Calculated properties

## Ca2NiGa (R3m)
r2SCAN+rVV10 results
closest Ni–Ga contact distance: 2.38 angstrom
closest Ca–Ga contact distance: 3.04 angstrom
closest Ca–Ni contact distance: 3.04 angstrom

## KHgF2 (Pm)
DFT-r2SCAN results
closest Hg–F contact distance: 2.11 angstrom
closest K–F contact distance: 2.55 angstrom